Computed values

The reaction O-H* + MoOCl4 → O-MoOCl3* + HCl on amorphous HfO2 with 6.7 OH per nm² (1.19 nm² cell) was studied in r²SCAN+rVV10 (remark: not checked against measurements; one patch of a glass that a learned potential made), where its ΔE_rxn (separated reactants → separated products) equals -1.53 eV.

Within ωB97M-V//r²SCAN+rVV10, the reaction N-H* + Ir(MeCp)(chd) → N-Ir(chd)* + MeCpH (Ir(MeCp)(chd) = (1,3-cyclohexadiene)(methylcyclopentadienyl)iridium) on a-Si3N4 surface bearing 4.3 NH2 groups and 4.3 NH groups per nm² (1.16 nm² supercell) (remark: not checked against measurements; includes a surface proton's move; its edge-sharing tetrahedra may be unusually reactive; one patch of a glass that a learned potential made; the slab has a lower form) is found to have a reaction energy from the separated reactants to the adsorbed products of 0.34 eV, a ΔE_rxn (separated reactants → separated products) of 0.99 eV and a product desorption energy of 0.65 eV.

The reaction [C2H3O2]* + Ru(chd)(CO)3 → [C2H3O2]Ru(chd)(CO)2* + CO (Ru(chd)(CO)3 = tricarbonyl(1,3-cyclohexadiene)ruthenium) at a full inhibitor layer of acetic acid (bound by AcOH → C2H3O2* + ½ H2; 6.7 per nm²) on bare Cu(111) surface (1.48 nm² supercell) was studied in optB88-vdW//r²SCAN+rVV10 (remark: not checked against measurements), where its reaction energy from the separated reactants to the adsorbed products equals 0.93 eV and its ΔE_rxn (separated reactants → separated products) equals 0.95 eV.

The reaction [C5H8N]* + Ru(tmm)(CO)3 → [C5H8N]Ru(tmm)(CO)2* + CO (Ru(tmm)(CO)3 = tricarbonyl(trimethylenemethane)ruthenium) at a full inhibitor layer of pentanenitrile (bound by BuCN → C5H8N* + ½ H2; 2.8 per nm²), less one molecule per cell, on bare (100) face of TiN (1.78 nm² supercell) was studied in rev-vdW-DF2//r²SCAN+rVV10 (remark: not checked against measurements), where its reaction energy from the separated reactants to the adsorbed products equals 0.79 eV and its ΔE_rxn (separated reactants → separated products) equals 0.57 eV.